Simulation summary

With PET-OMat-S+D3(BJ) (machine-learned potential), we obtain for KBaHgSb (P-43m) a bulk modulus of 21 GPa.
With HISS, we obtain for CaNi2GeSi (P4/nmm) a bulk modulus of 117 GPa.